Computed values

Calculations on TiI4 adsorbed on a full inhibitor layer of (dimethylamino)trimethylsilane (bound by SiMe3(NMe2) + H* → SiC3H9* + C2H7N; 2.8 per nm²) on amorphous SiO2 surface bearing 4.1 OH groups per nm² (1.45 nm² surface unit cell, gas-phase pressure of 10 Pa) with transition-state theory on ωB97M-V//r²SCAN+rVV10 (remark: not checked against measurements; one patch of a glass that a learned potential made; the slab has a lower form; with estimated vibrations) yield a log10 of the equilibrium fractional coverage by the intact molecule at 400 °C, ignoring reactions of -10.4.

Calculations on the reaction [C3H4F3S]* + HfCl4 → Cl* + [C3H4F3S]HfCl3 at a full inhibitor layer of CF3C2H4SH (bound by CF3C2H4SH + OH* → C3H4SF3* + H2O; 3.3 per nm²) on amorphous HfO2 surface bearing 6.7 OH groups per nm² (1.19 nm² surface unit cell, gas-phase pressure of 10 Pa) with transition-state theory on optB88-vdW//r²SCAN+rVV10 (remark: not checked against measurements; from a constrained structure, not a true saddle; in the adsorbed product the ligand only bridges to the surface; one patch of a glass that a learned potential made; the constraint may raise the top; the products lie above the transition state; the separated products may be too high; with estimated vibrations) yield a log10 of the net rate per site in s⁻¹ at 150 °C, ignoring competing reactions of 1.5, a log10 of the net rate per site in s⁻¹ at 250 °C, ignoring competing reactions of 2.5 and a log10 of the net rate per site in s⁻¹ at 350 °C, ignoring competing reactions of 2.2.

Calculations on HfCl4 adsorbed on a full inhibitor layer of aniline (bound by aniline → C6H6N* + ½ H2; 2.7 per nm²) on pristine W(110) (supercell area of 1.48 nm²) with r²SCAN+rVV10 yield a closest Cl···H contact, Cl of the molecule to H of an inhibitor of 2.33 Å, a closest Hf···C contact, Hf of the molecule to C of an inhibitor of 2.59 Å, a vertical distance of the precursor's Hf above the undisturbed layer's highest heavy atom of 0.2 Å and an adsorbate net charge from Bader analysis of -0.13 e.

With transition-state theory on rev-vdW-DF2//r²SCAN+rVV10, we obtain for the reaction MoF6 → MoF6* (between the inhibitors) at a full inhibitor layer of butanal (bound by butanal → C4H7O* + ½ H2; 5.9 per nm²), less one molecule per cell, on pristine Mo(110) (1.54 nm² surface unit cell, gas-phase pressure of 10 Pa) (remark: not checked against measurements; from a constrained structure, not a true saddle; other bonds change too; the adsorbed precursor is ionized, so this holds only at about one per cell; the top may be a constrained point on the way into the layer; with estimated vibrations) a log10 of the net rate per site in s⁻¹ at 250 °C, ignoring competing reactions of 4.1, a log10 of the net rate per site in s⁻¹ at 400 °C, ignoring competing reactions of 2.2 and a log10 of the net rate per site in s⁻¹ at 550 °C, ignoring competing reactions of -0.4.

With r²SCAN+rVV10, we obtain for the reaction imidazole → C3H3N2* + H* (by C-H scission) on pristine Ru(0001) (supercell area of 1.01 nm²) (remark: this method missed its lab check on barriers; a lower path may exist) a transition-state energy relative to the adsorbed state of 0.43 eV and a transition-state energy referenced to the reactants at infinite separation of -1.61 eV.

Calculations on MoCl5 adsorbed on a full inhibitor layer of octylphosphonic acid (bound by OctPO3H2 → OctPO3H2*; 4.5 per nm²) on amorphous Al2O3 surface bearing 7.2 OH groups per nm² (supercell area of 1.11 nm²) with rev-vdW-DF2//r²SCAN+rVV10 (remark: not checked against measurements; one patch of a glass that a learned potential made; the reference layer relaxed to a lower form; the slab has a lower form) yield a molecular adsorption energy (negative if bound) of -0.48 eV.

Calculations on the reaction Ru(tmm)(CO)3 → C7H5O3Ru* + H* (by C-H scission; Ru(tmm)(CO)3 = tricarbonyl(trimethylenemethane)ruthenium) on pristine Cu(111) (supercell area of 0.88 nm²) with r²SCAN+rVV10 (remark: this method missed its lab check on barriers) yield a transition-state energy referenced to the reactants at infinite separation of -0.05 eV and a highest energy barrier from a minimum lying on the path itself of 1.12 eV.

Calculations on H2O adsorbed on a full inhibitor layer of butylphosphonic acid (bound by BuPO3H2 → PC4H10O3* + ½ H2; 5.6 per nm²) on bare TiN(100) (1.78 nm² cell) with r²SCAN+rVV10 (remark: this method missed its lab check on layers' densities and losses; its electronic state is in doubt) yield a molecular adsorption energy (negative if bound) of -0.15 eV.

With transition-state theory on r²SCAN+rVV10, we obtain for the reaction O-H* + MoCl5 → O-MoCl4* + HCl on hydroxylated w-ZnO(0001) with 5.6 bridging OH nm⁻² (1.08 nm² surface unit cell, gas-phase pressure of 10 Pa) (remark: this method missed its lab check on sticking probabilities; a higher saddle may lie on the way; includes a rearrangement of the surface; the polar slab has an unscreened field; the saddle may be that of another motion; with estimated vibrations) a log10(ν / s⁻¹) of the reaction out of the adsorbed state at 250 °C of 13.2 and a log10(k/s⁻¹) from the adsorbed state at 250 °C of -2.2.

Calculations on the reaction MoCl5 → MoCl4* + Cl* at a full inhibitor layer of butanal (bound by butanal → C4H7O* + ½ H2; 5.4 per nm²) on bare Pt(111) (1.67 nm² cell) with r²SCAN+rVV10 (remark: the inhibitors move aside, over an unknown barrier; the reference layer relaxed to a lower form) yield a transition-state Bader charge of the reacting Pt atom of 0.09 e, a transition-state Bader charge of the reacting Mo atom of 1.84 e and a transition-state Bader charge of the reacting Cl atom of -0.57 e.